At the HSE level, PdSi (palladium monosilicide) [Cmcm] (remark: doubtful: it includes the strain energy of another functional's geometry) shows an energy of formation of -0.47 eV per atom. In experiments on PdSi (Pnma), the formation enthalpy is -57.7 kJ/mol (298 K).

At the MACE-MPA-0 (machine-learned potential) level, Sb$_{3}$AsNb$_{4}$O$_{16}$ [P1] shows an energy of formation of -2.19 eV per atom.

At the rev-vdW-DF2 level, InAg$_{6}$Al [P4/mmm] shows an energy of formation of -0.05 eV per atom.

At the DFT-LDA level, YGaI$_{4}$ [C2/m] shows an energy of formation of -1.47 eV per atom.

At the HSE level, Ti$_{2}$MoAlN$_{2}$ [Imm2] shows an energy of formation of -0.85 eV per atom.

According to GGA-PBEsol, Al$_{2}$ScPd$_{3}$ [P4/mmm] has an energy of formation of -0.90 eV per atom.

According to mBEEF, LiMgRhH6 [F-43m] has an energy of formation of -0.38 eV per atom.

According to DFT-LDA, Ba$_{3}$Au$_{2}$Hg$_{2}$As$_{4}$ [P$\bar{3}$m1] (remark: doubtful: it includes the strain energy of another functional's geometry) has an energy of formation of -0.74 eV per atom.

At the rev-vdW-DF2 level, Sr$_{3}$As$_{2}$O$_{8}$ [R$\bar{3}$m] shows an energy of formation of -2.46 eV per atom. When it is measured, the formation enthalpy is -800.7 kcal/mol (single crystal, 298 K).

At the r²SCAN level, LaAgZnGa$_{2}$ [I$\bar{4}$m2] shows an energy of formation of -0.53 eV per atom.

At the GGA-PBEsol level, BaSrCaMoO$_{6}$ [F$\bar{4}$3m] shows an energy of formation of -2.74 eV per atom.

At the AM05 level, Ni$_{2}$Si (dinickel silicide) [Pmmn] shows an energy of formation of -0.61 eV per atom. In experiments on Ni2Si (anti-PbCl2 type, low-temperature form, Pnma), the formation enthalpy is -132 kJ/mol, or -0.455 eV/atom (298 K).

At the GGA-PBEsol level, Cd$_{3}$ZnS$_{2}$Te$_{2}$ [Pmm2] shows an energy of formation of -0.49 eV per atom.

At the mBEEF level, A15 V3Pt [Pm-3n] shows an energy of formation of -0.55 eV per atom.

According to PET-OMAD-S (machine-learned potential), Ag$_{2}$Pt$_{5}$Cu [I4/mmm] has an energy of formation of 0.01 eV per atom.

At the HSE level, BeHg4S4Te [R3m] shows an energy of formation of -0.29 eV per atom.